Compound & Symmetry & Functional & Volume per atom [Å³ per atom] \\
\hline
thorium digermanide & I4$_1$/amd & DFT (PBEsol) & 22.2 \\
In$_2$BAlSb$_4$ & P1 & MACE-MPA-0 (machine-learned potential) & 29.9 \\
TiSiN$_2$O & P2$_1$ & DFT (PBE) & 14.4 \\
PrScAgZn & P4mm & DFT (PBEsol) & 20.8 \\